First-principles data

According to r2SCAN+rVV10 shifted to the HSE06 gap, NpBr$_2$F (space group R3m) has a n$_{⊥c}$ (λ = 589 nm) of 1.97 and a n$_c$(589 nm) of 1.95.